With r2SCAN with a full core hole, we obtain for an O atom (neighbours Ga at 1.88 Å (which has 4 O), Zn at 2.00 Å (3 O), Zn at 2.10 Å (4 O), In at 2.18 Å (5 O); 2.97 Å from the defect) at an O vacancy (charge +2; the missing O was bonded to 1 In, 1 Ga and 2 Zn; nearest metals Zn at 2.2 Å, In at 2.5 Å, Ga at 2.7 Å, Zn at 3.0 Å and In at 3.5 Å) in amorphous InGaZnO4 cooled from the melt at 3 K/ps (1 eV line broadening, absolute energy scale set by the measured peak of ZnO) (remark: not checked against measurements; a learned potential made the glass; includes a lasting rearrangement of the glass) an O K-edge XANES peak height (absolute cross section, peak 1 of 5) of 0.90 Mb, a maximum cross-section σ_max of O K-edge absorption peak 2 of 5 of 1.06 Mb, an oxygen K-edge X-ray absorption cross section at peak 3 of 5 of 1.07 Mb, an O K-edge absorption cross section at the 4th of 5 peaks of 0.46 Mb and an O K-edge absorption cross section at the 5th of 5 peaks of 0.30 Mb.